Computed values

With DD-PBE0 on HSE06 geometries, we obtain for N on O's site next to Si on Al's site in α-Al2O3 (space group R-3c) (charge +1, spin 1/2, about C1 symmetry, nucleus: O with 1 Si at 1.77 Å and 3 Al at 1.91 to 2.09 Å, 2.7 Å from the atom with the most spin) a ¹⁷O isotropic hyperfine coupling constant of -4.26 MHz, an anisotropic ¹⁷O hyperfine coupling constant b (A∥ = a + 2b) of -3.01 MHz, an e²qQ/h for ¹⁷O of -3.89 MHz and a spin density integrated over the atom's Voronoi cell of 0.015 electrons. Calculations on a Sc–Zr defect pair (Sc_Hf–Zr_Hf) in o-hafnium oxide (space group Pca2_1) (charge 0, spin 1/2, about C1 symmetry, nucleus: O with 1 Zr at 2.02 Å, 1 Hf at 2.10 Å and 1 Sc at 2.16 Å, 2.69 Å from the atom with the most spin) with r2SCAN on HSE06 geometries (remark: the electron may be partly the host's own; in a test radical the isotropic part was over 25% off the all-electron value) yield a ¹⁷O isotropic hyperfine coupling constant of -8.16 MHz and an anisotropic ¹⁷O hyperfine coupling constant b (A∥ = a + 2b) of -9.34 MHz. Calculations on substitutional Tc on the Zr site in monoclinic zirconia (space group P2_1/c) (charge -1, spin 1, about C1 symmetry, nucleus: O with 2 Zr at 2.04 to 2.13 Å and 1 Tc at 2.10 Å, 2.1 Å from the atom with the most spin) with r2SCAN on HSE06 geometries (remark: in a test radical the isotropic part was over 25% off the all-electron value) yield a ¹⁷O isotropic hyperfine coupling constant of -0.34 MHz and an anisotropic ¹⁷O hyperfine coupling constant b (A∥ = a + 2b) of -2.32 MHz. Calculations on substitutional Mn on the Hf site in HfZrO4 (HZO) (space group Pc) (polar orthorhombic phase, Hf and Zr in alternate (001) planes, charge 0, spin 3/2, about C1 symmetry, nucleus: O with 1 Mn at 1.90 Å, 1 Hf at 2.07 Å and 1 Zr at 2.21 Å, 1.9 Å from the atom with the most spin) with HSE yield a ¹⁷O isotropic hyperfine coupling constant of 1.56 MHz, an anisotropic ¹⁷O hyperfine coupling constant b (A∥ = a + 2b) of 4.65 MHz, an e²qQ/h for ¹⁷O of -5.13 MHz, an asymmetry parameter η of 0.57, a spin density integrated over the atom's Voronoi cell of -0.030 electrons and a s-orbital spin population in the atom's PAW sphere of -0.001 electrons.